With LAK, we obtain for cubic perovskite BaMoO3 [Pm-3m] a density of states within about 0.4 eV of the Fermi level of 0.454 states/eV per atom.
With r2SCAN+SOC, we obtain for the Zn$_\text{Au}$ defect in AuC$_{2}$SnZr$_{4}$ [P$\bar{6}$m2] (1 of 4 replaced) a density of states within about 0.4 eV of the Fermi level of 0.482 states/eV per atom.
Calculations on La2Pd6BSn [C2/m] with DFT (r2SCAN) yield a density of states within about 0.4 eV of the Fermi level of 0.463 states/eV per atom.
With r2SCAN+D3(BJ)-ATM, we obtain for the Hg$_\text{In}$ defect in AuIn$_{2}$La$_{3}$MgPt$_{2}$ [Amm2] (1 of 8 replaced) a density of states within about 0.4 eV of the Fermi level of 0.611 states/eV per atom.
Calculations on the neutral Vac$_\text{Mg}$ defect (9-fold site) in Mg$_{8}$Pd$_{2}$Sn$_{3}$ [Cmmm] (periodic cell with 26 atoms) with DFT-LDA yield a density of states within about 0.4 eV of the Fermi level of 0.350 states/eV per atom.
With BEEF-vdW, we obtain for Au$_{8}$HfTiZn$_{6}$ [Cmmm] a density of states within about 0.4 eV of the Fermi level of 0.459 states/eV per atom.
Calculations on the neutral Vac$_\text{Ni}$ defect in Co$_{4}$Ni$_{3}$ [P6$_{3}$/m] (periodic cell with 28 atoms) with DFT (r2SCAN) yield a density of states within about 0.4 eV of the Fermi level of 0.881 states/eV per atom, a spin polarisation near the Fermi level of -68.96 % and a largest spin moment on one atom of 1.997 μB.
Calculations on Ir$_{2}$Mg$_{3}$RhSn$_{3}$ [P$\bar{6}$2m] with rev-vdW-DF2 yield a density of states within about 0.4 eV of the Fermi level of 0.427 states/eV per atom.